Computed values

monoclinic-phase ZrO₂ (-111), bare prior to replacing O with 2 F (0.8 per square nanometre), recoil ejection of F from the surface, 1.33 nm² slab at 0 K, F launched along the outward normal from 0.18 Å below the top atom, 2 bonds to substrate Zr / r2SCAN molecular dynamics (remark: not checked against measurements) / outward kinetic energy of the emitted fluorine atom far from the surface, estimated for a recoil of 8.645 eV 0.52 eV / outward kinetic energy of the emitted fluorine atom far from the surface, estimated for a recoil of 10.39 eV 2.33 eV